{"compound": "MgCdTa4O12", "space_group": "Cmmm, no. 65", "method": "DFT-HSE06", "mass density [g/cm^3]": 8.15, "signed distance to the hull of all other phases (positive above) [meV atom⁻¹]": 22}
{"compound": "FeSi-type RuSi", "experiment": "density 8.3 g/cm³ (cubic, T^4)", "method": "DFT-r2SCAN", "mass density [g/cm^3]": 8.24, "signed distance to the hull of all other phases (positive above) [meV atom⁻¹]": -77, "crystal binding energy relative to isolated atoms [eV/atom]": 6.13}